Calculations on vacancy-ordered double perovskite Cs2TeBr6 [Fm-3m] (+0.75% uniaxial strain along [001]) with r2SCAN0 yield a calculated minimum direct band gap of 3.807 eV.